At the HSE06 level, CuCr2O7·2H2O (space group P2_1/c) shows a calculated Eg (direct) of 3.51 eV. According to HSE06, vanadium oxydifluoride (space group P1) has a calculated Eg (direct) of 2.75 eV. According to HSE06, Nd3InS6 (space group Pnnm) (remark: 4f levels left out) has a calculated Eg (direct) of 1.75 eV. At the HSE06 level, MgAl2Si6O16 (space group P1) shows a calculated Eg (direct) of 6.67 eV and a calculated band gap including spin-orbit coupling of 6.67 eV.